RPBE//rev-vdW-DF2 predicts that HN(CH₃)₂* → N(CH₃)₂* + H* on the Si/Ti-terminated C54-TiSi₂(131) surface (lattice parameters a < b < c) has an activation energy (Ea) relative to the adsorbed reactant state of 1.00 eV and a transition-state energy referenced to the vapor-phase reactant of 0.06 eV. optB88-vdW//rev-vdW-DF2 gives the reaction MoCp(CO)2(NO)* → MoCp(CO)2* + NO* on Mo(111) (remark: the same calculation in rev-vdW-DF2 missed its lab check; it probably has a faster way to split) an activation energy (Ea) relative to the adsorbed reactant state of 0.06 eV and a transition-state energy referenced to the vapor-phase reactant of -5.26 eV. RPBE//rev-vdW-DF2 gives surface decomposition of SiH₂* to SiH* + H* on the Si termination of Mo₃Si(110) (remark: the top lies below the separated reactants or products) an activation energy (Ea) relative to the adsorbed reactant state of 0.18 eV. rev-vdW-DF2 gives the reaction Al(Me-amd)(C2H5)2* → Al(Me-amd)(C2H5)* + C2H5* on Al-terminated RuAl(100) (Me-amd: N,N'-dimethylacetamidinate) (remark: this method missed its lab check) an activation energy (Ea) relative to the adsorbed reactant state of 0.71 eV and a transition-state energy referenced to the vapor-phase reactant of -1.21 eV. RPBE//rev-vdW-DF2 predicts that the reaction Si2Cl6* → SiCl2SiCl3* + Cl* on Si-terminated CoSi2(111) precovered with 2.7 Co per nm² (1.12 nm² cell) (remark: DFT didn't follow the whole path; the saddle is mainly another motion than the bond's breaking; the reactant is unbound in this method, so this means little) has an activation energy (Ea) relative to the adsorbed reactant state of 0.11 eV. rev-vdW-DF2 gives the reaction SiH* → H* + Si* on Si-terminated HfSi(210) (axes b < c < a) (remark: this method missed its lab check) an activation energy (Ea) relative to the adsorbed reactant state of 0.29 eV. RPBE//rev-vdW-DF2 gives CH₃NCH₂* → CH₃NCH* + H* on Si-terminated TiSi(210) (b < c < a) an activation energy (Ea) relative to the adsorbed reactant state of 0.79 eV and a transition-state energy referenced to the vapor-phase reactant of 0.14 eV. optB88-vdW//rev-vdW-DF2 predicts that CH₃NHCHCH₂* dissociation to CH₃NHCCH₂* + H* at the (111) surface of nickel (remark: the same calculation in rev-vdW-DF2 missed its lab check) has an activation energy (Ea) relative to the adsorbed reactant state of 0.69 eV and a transition-state energy referenced to the vapor-phase reactant of -0.83 eV. optB88-vdW//rev-vdW-DF2 gives SiCl₃N(CH₃)₂ dissociation into N(CH₃)₂ and SiCl₃ on the Si-terminated (011) surface of IrSi (lattice axes b < a < c) (remark: the same calculation in rev-vdW-DF2 missed its lab check; only an estimate, as no saddle converged; further bonds break past the saddle) an activation energy (Ea) relative to the adsorbed reactant state of 0.40 eV and a transition-state energy referenced to the vapor-phase reactant of -0.73 eV. optB88-vdW//rev-vdW-DF2 predicts that the reaction Al(CH3CH(CH3)O)(N(CH3)2)2* → Al(N(CH3)2)2* + CH3CH(CH3)O* on Al-terminated γ-TiAl(110) (remark: the same calculation in rev-vdW-DF2 missed its lab check) has an activation energy (Ea) relative to the adsorbed reactant state of 0.75 eV and a transition-state energy referenced to the vapor-phase reactant of -2.43 eV. r2SCAN+rVV10//rev-vdW-DF2 predicts that CCHCCHC* → CHCCHC* + C* on Rh(111) (remark: the same calculation in rev-vdW-DF2 missed its lab check; the slab's lower magnetic state isn't used) has an activation energy (Ea) relative to the adsorbed reactant state of 1.18 eV. r2SCAN+rVV10//rev-vdW-DF2 gives the reaction CF3C(O)2CHC(O)CF2O* → CF3C(O)2CHC(O)CFO* + F* on Cu(111) (remark: the same calculation in rev-vdW-DF2 missed its lab check; the saddle is mainly another motion than the bond's breaking) an activation energy (Ea) relative to the adsorbed reactant state of 0.29 eV. RPBE//rev-vdW-DF2 gives decomposition of adsorbed CH₃CH(CH)NCH to adsorbed CH₃CHCH and adsorbed HCN on Al/Co-terminated CoAl(110) an activation energy (Ea) relative to the adsorbed reactant state of 0.55 eV. RPBE//rev-vdW-DF2 gives the reaction AlH(CH3)2* → Al(CH3)2* + H* on Al/Sc-terminated Al3Sc(111) an activation energy (Ea) relative to the adsorbed reactant state of 0.00 eV and a transition-state energy referenced to the vapor-phase reactant of -0.89 eV. r2SCAN+rVV10//rev-vdW-DF2 predicts that the splitting of CCHCHCHCC* into CHCHCHC* and C2* on the tetragonal WSi₂(112) surface with silicon as the outermost layer (remark: the same calculation in rev-vdW-DF2 missed its lab check) has an activation energy (Ea) relative to the adsorbed reactant state of 1.90 eV. r2SCAN+rVV10//rev-vdW-DF2 gives the reaction AlCpI2* → AlCpI* + I* on Al-terminated Al3Ta(110) (remark: the same calculation in rev-vdW-DF2 missed its lab check; the top lies below the separated reactants or products) an activation energy (Ea) relative to the adsorbed reactant state of 0.28 eV and a transition-state energy referenced to the vapor-phase reactant of -2.30 eV.